PBEsol ΔSCF on HSE06 geometries predicts that a Si atom (bonded to 4 Si at 2.36 to 2.43 Å; 0.5 Å into the Si from the interface) in a stack of SiO2 on Si(001) (model 3) (remark: atoms' shifts narrowly missed their lab check; one small model of the interface; the frozen core made Si's shifts 12% too large in test molecules) has a ΔE$_{B}$(Si 2p) referenced to the average line position inside the silicon of 0.08 eV, a Si 2p BE shift due to initial-state effects, relative to the average BE inside the Si of -0.03 eV and a total minus initial-state Si 2p core-level shift (both relative to the mean line inside the Si) of 0.11 eV.